With rev-vdW-DF2, we obtain for the band of the free N-H stretch of hydrogen-bonded NH2 bonded to Hf and Si (the lower in wavenumber of 2 such; one mode per cell) at the reacting site after the step N-HfCl(NH2)2* + NH3 → N-Hf(NH2)3* + HCl (earlier: HfCl4 binds at N-H and loses Cl as HCl, then NH3 replaces the grafted group's Cl with NH2, releasing HCl (twice)) on β-Si$_3$N$_4$(0001) covered with NH$_2$ (6.0 nm⁻²) and NH (6.0 nm⁻²) (1.5 nm² cell) (remark: the product may have lower forms) a ⟨d⟩ of the stretching bonds of 1.028 Å.
With rev-vdW-DF2, we obtain for the band of the symmetric C-H stretch of CH3 bonded to Si (3 modes per cell) at the reacting site before the step O-SiMe3* + AlMe3 → O-AlMe2* + SiMe4 (earlier: SiMe3(NMe2) binds at O-H and loses NMe2 as HNMe2) on hydroxylated alpha-Al$_2$O$_3$ (0001) carrying 15.3 × 10¹⁴ bridging OH/cm² (1.4 nm² cell) a ⟨d⟩ of the stretching bonds of 1.104 Å.
Calculations on the band of the antisymmetric Ir-O stretch of O bonded to C and Ir (mixed with the C-C stretch of CH3 bonded to C; one mode per cell) at the reacting site after the step Si-H* + Ir(acac)3 → Si-Ir(acac)2* + Hacac on H-terminated Si(100)-(2×1) (one H per dimer atom) (1.2 nm² cell) with PBEsol (remark: the product may have lower forms) yield a ⟨d⟩ of the stretching bonds of 1.995 Å.
Calculations on the band of the O-H stretch of hydrogen-bonded OH bonded to two Zn (one mode per cell) at the reacting site before the step O-H* + O-AlMe2* → (O)2AlMe* + CH4 (earlier: AlMe3 monomer binds at O-H and loses Me as CH4) on amorphous InGaZnO$_4$ with a surface OH density of 6.9 nm⁻² (1.2 nm² cell) with PBEsol (remark: one small patch, and a learned potential made the glass) yield a ⟨d⟩ of the stretching bonds of 0.995 Å.
With rev-vdW-DF2, we obtain for the band of the antisymmetric C-H stretch of CH3 bonded to Si (10 modes per cell) at the reacting site after the step O-H* + SiMe3(NMe2) → O-SiMe3* + HNMe2 on TMS-functionalized SiO$_2$(101) (α-cristobalite, 2.4 OTMS and 2.4 OH per nm²) (1.6 nm² cell) (remark: one of several forms of this termination; the product may have lower forms) a ⟨d⟩ of the stretching bonds of 1.102 Å.
With r2SCAN+rVV10, we obtain for the band of the O-H stretch of weakly hydrogen-bonded OH bonded to three La (one mode per cell) at the reacting site after the step O-H* + SiMe3(NMe2) → O-SiMe3* + HNMe2 on hydroxyl-covered (0001) facet of hexagonal-phase La$_2$O$_3$ (10.0 OH/nm²) (1.2 nm² cell) (remark: one of several forms of this termination; the product may have lower forms) a ⟨d⟩ of the stretching bonds of 0.963 Å, a Cartesian interatomic force constant along the bond of 49.2 eV/Å² and a H-bond length d(H···C) of 2.47 Å.
Calculations on the band of the Hf-Cl stretch of Cl bonded to Hf (the higher in wavenumber of 2 such; one mode per cell) at the reacting site before the step O-H* + O-HfCl3* → (O)2HfCl2* + HCl (earlier: HfCl4 binds at O-H and loses Cl as HCl; one surface proton had also moved) on hydroxylated (001) face of monoclinic-phase HfO$_2$ with bridge-bonded OH at an areal density of 7.6 nm⁻² (1.1 nm² cell) with PBEsol yield a ⟨d⟩ of the stretching bonds of 2.365 Å.
Calculations on the band of the antisymmetric C-H stretch of CH2 bonded to C and N (the higher in wavenumber of 2 such; 2 modes per cell) at the reacting site after the step Hf(NEtMe)4 → Hf(NEtMe)3* + NEtMe* on bare Ge(100), with buckled dimers (p(2×2)) (1.3 nm² cell) with PBEsol (remark: another conformer than in r2SCAN+rVV10; the product may have lower forms) yield a ⟨d⟩ of the stretching bonds of 1.109 Å.
Calculations on the band of the symmetric N-C stretch of CH3 bonded to N (one mode per cell) at the reacting site before the step NMe2* → MeN=CH2* + H* (earlier: NMe2 is adsorbed alone) on pristine Mo(110) slab (1.1 nm² cell) with r2SCAN+rVV10 yield a ⟨d⟩ of the stretching bonds of 1.470 Å and a Cartesian interatomic force constant along the bond of 17.6 eV/Å².
Calculations on the band of the Zn-C stretch of CH2 bonded to C and Zn (one mode per cell) at the reacting site after the step ZnEt2 → ZnEt* + Et* on pristine Rh(111) slab (1.0 nm² cell) with r2SCAN+rVV10 (remark: the product may have lower forms) yield a ⟨d⟩ of the stretching bonds of 1.961 Å and a Cartesian interatomic force constant along the bond of 8.9 eV/Å².
Calculations on the band of the Al-N stretch of NH2 bonded to Al (2 modes per cell) at the reacting site before the step N-H* + SiMe3(NMe2) → N-SiMe3* + HNMe2 on (10-10) face of AlN whose topmost Al atoms each carry one NH$_2$ and whose topmost N atoms each carry one H (0.9 nm² cell) with r2SCAN+rVV10 yield a ⟨d⟩ of the stretching bonds of 1.829 Å and a Cartesian interatomic force constant along the bond of 15.4 eV/Å².
Calculations on the band of the symmetric N-C stretch of CH3 bonded to N (one mode per cell) at the reacting site after the step SiMe3* → SiMe2* + Me* (earlier: SiMe3(NMe2) dissociates at its bond to NMe2) on pristine Ir(111) slab (1.0 nm² cell) with r2SCAN+rVV10 (remark: the product may have lower forms) yield a ⟨d⟩ of the stretching bonds of 1.469 Å and a Cartesian interatomic force constant along the bond of 17.7 eV/Å².
With rev-vdW-DF2, we obtain for the band of the antisymmetric Mo-O stretch of O bonded to Mo (one mode per cell) at the reacting site after the step O-H* + MoO2Cl2 → O-MoO2Cl* + HCl on (110) face of GaAs whose topmost Ga atoms each carry one OH and whose topmost As atoms each carry one H (1.4 nm² cell) (remark: the product may have lower forms) a ⟨d⟩ of the stretching bonds of 1.716 Å.